SevenNet-l3i5 (machine-learned potential) predicts that Hf2 In1 Te4 [P2/m] (+3% uniaxial strain along [010]) has a ΔE vs. the undeformed cell of 3.432 meV per atom and a uniaxial normal stress (compression negative) of 1.052 GPa. DFT (LDA) predicts that Mg1 Ni2 Sc3 [P4/mmm] has an average DOS within approximately ±0.2 eV of the Fermi level of 0.814 states/eV per atom. hybrid DFT (HSE06) predicts that Rb2FeF5 [P4/mmm] (+3% uniaxial strain along [001], other dimensions held) has an average nearest-neighbor distance of 2.208 Å, a shortest center-to-vertex distance in the F coordination polyhedron of 1.909 Å and a distance from F to its farthest first-shell neighbor of 2.042 Å. DFT (r2SCAN) predicts that Ni1 Pd4 [R-3m] (spins ferromagnetic) has an average DOS within approximately ±0.4 eV of the Fermi level of 1.022 states/eV per atom, a spin polarisation near the Fermi level of -34.10 % and a maximum local spin moment of 1.100 μ_B. r2SCAN+D3(BJ) predicts that Cu1 F1 O2 [C222_1] (-3% biaxial strain in the (001) plane) has a lattice parameter b of 6.095 Å, a length of lattice vector c of 4.715 Å, a ρ of 4.795 g/cm3, an average nearest-neighbor distance of 1.595 Å, a shortest center-to-vertex distance in the F coordination polyhedron of 1.892 Å and a distance from F to its farthest first-shell neighbor of 1.892 Å. DFT (PBEsol) predicts that Cr1 Nb2 Rh1 [P4/mmm] has a formation energy from the elements of -0.2 eV per atom. optPBE-vdW predicts that Ni3 Rh4 [Cm] (at 7.5 GPa) has a net spin moment of 0.3 μB per atom. DFT (LDA) predicts that Al1 Fe1 Os1 Ti1 [F-43m] (+3.6% biaxial strain in the (001) plane) has an average DOS within approximately ±0.2 eV of the Fermi level of 0.905 states/eV per atom, a mean carrier speed at the Fermi energy of 2.650 10⁵ m/s, a spin polarisation near the Fermi level of -34.49 %, a maximum local spin moment of 0.630 μ_B, a magnetocrystalline anisotropy energy (positive for an easy axis) of -0.215 meV per atom and a volumetric magnetocrystalline anisotropy Kmc (positive for easy axis, negative for easy plane) of -2.604 MJ/m³. PET-MAD-S 1.6 (machine-learned potential) predicts that Mg1 Pb1 Sn2 Te4 [P2/m] (on the lattice of MgSn2CdTe4) has a Hill-averaged shear modulus GH of 25.43 GPa, a Hill-averaged Young's modulus of 65.44 GPa, a Poisson's ratio (Voigt–Reuss–Hill average) of 0.287, a polycrystalline longitudinal elastic wave velocity vl of 3.537 km s⁻¹, a transverse sound velocity vt of the polycrystalline aggregate of 1.934 km s⁻¹ and a θD from elastic constants of 206.9 K. DFT (r2SCAN) predicts that In5 Pd1 [P4/mmm] has a lattice parameter along the a axis of 4.616 Å, a length of lattice vector c of 7.075 Å, a ρ of 7.496 g/cm3, an average nearest-neighbor distance of 2.829 Å, a shortest center-to-vertex distance in the In coordination polyhedron of 2.787 Å and a distance from In to its farthest first-shell neighbor of 3.264 Å. DFT (PBEsol) gives Hg1 In3 Sr1 [I4mm] a formation energy from the elements of -0.4 eV per atom. hybrid DFT (HSE06) predicts that F8 Li2 Y1 Yb1 [I-4] (remark: 4f levels left out) has a computed minimum direct energy gap of 10.34 eV. DFT (PBEsol) gives Ac2 Al1 Cr1 O6 [P4/mmm] (remark: not the ground state) a cell volume per atom of 12 Å³ per atom. r2SCAN+D3(BJ) predicts that Sb1 Se2 [C2/m] (started as C2) has a formation energy from the elements of -0.2 eV per atom. optB86b-vdW gives Fe6 N2 Si1 [P-31m] (at 15 GPa) a net spin moment of 0.8 μB per atom. DFT (PBEsol) gives CuAsTe [Pbcn] an average DOS within approximately ±0.4 eV of the Fermi level of 0.218 states/eV per atom.